We ran an index that was given by hand on N5Y6 (C2/m) (gap: HSE06) (remark: with an index that was given by hand) and found that its mask-induced best-focus difference between two pitches is 10.9 nm, its layer thickness d (OD = 3, λ = 193 nm) is 86 nm, its photomask dense-line image contrast is 100 % and its film refractive index at 193 nm is 3.80. When the (210) face of BO6V3 (Pnma) is calculated with DFT-r2SCAN, the surface formation energy is 1.43 J m⁻². We ran DFT-r2SCAN on MoRu3 (P6_3/mmc) and found that its ratio of the second-largest to the largest principal plasma energy is 0.71, its α_sol (flat surface) is 31 %, its visible light transmission (VLT) at 200 nm film thickness is 0.00 %, its localised surface plasmon Q factor (−ε_1/ε_2) for 555 nm light is 0.00, its reflectance at 555 nm is 63 % and its difference in reflectivity between polarization directions at a wavelength of 555 nm is 4 points. When the (0001) surface of tetradymite-type Hf2PTe2 (R-3m) is calculated with r2SCAN+rVV10, the surface formation energy is 0.18 J m⁻².